Computed values

Calculations on wurtzite GaN co-doped with Zn (25% of cation sites) and Ge (25% of cation sites) (cell and ions relaxed to zero stress, single Ga$_{24}$Zn$_{12}$Ge$_{12}$N$_{48}$ SQS cell) with r²SCAN+rVV10 yield an average Bader charge of Ga of 1.67 e, an average Bader charge of Zn of 1.13 e, an average Bader charge of Ge of 2.06 e and an average Bader charge of N of -1.63 e. Calculations on wurtzite GaN with Cr on 25% of the cation sites (stress-free, one quasi-random Ga36Cr12N48 cell) with r²SCAN+rVV10 (remark: an electronic state is unsure) yield an average Bader charge of Ga of 1.66 e, an average Bader charge of Cr of 1.56 e and an average Bader charge of N of -1.63 e. With r²SCAN+rVV10, we obtain for GaN in the NaCl (B1) structure containing 6.25% zinc and 2.08% tungsten on the metal sites (cell and ions relaxed to zero stress, single Ga$_{44}$Zn$_{3}$WN$_{48}$ SQS cell) an average Bader charge of Ga of 1.76 e, an average Bader charge of Zn of 1.22 e, an average Bader charge of W of 2.62 e and an average Bader charge of N of -1.74 e. With r²SCAN+rVV10, we obtain for GaN in the NaCl (B1) structure containing 8.33% beryllium and 8.33% germanium on the metal sites (cell and ions relaxed to zero stress, single Ga$_{40}$Be$_{4}$Ge$_{4}$N$_{48}$ SQS cell) an average Bader charge of Ga of 1.76 e, an average Bader charge of Ge of 2.14 e, an average Bader charge of Be of 1.73 e and an average Bader charge of N of -1.79 e. Calculations on GaN in the NaCl (B1) structure containing 8.33% lithium and 16.7% hafnium on the metal sites (cell and ions relaxed to zero stress, single Ga$_{36}$Hf$_{8}$Li$_{4}$N$_{48}$ SQS cell) with r²SCAN+rVV10 yield an average Bader charge of Ga of 1.72 e, an average Bader charge of Li of 0.89 e, an average Bader charge of Hf of 2.44 e and an average Bader charge of N of -1.77 e. With r²SCAN+rVV10, we obtain for the polar Pca2₁ phase of ZrO$_{2}$ with 12.5 cat.% Ga and compensating vacancies on 3.12% of O sites (coherent with the (001) plane of the polar phase at 0% biaxial strain, in its own most stable orientation, one SQS supercell (Zr$_{28}$Ga$_{4}$O$_{62}$)) (remark: the best-oriented polar phase is strongly distorted) an average Bader charge of Ga of 2.00 e, an average Bader charge of Zr of 2.68 e and an average Bader charge of O of -1.34 e.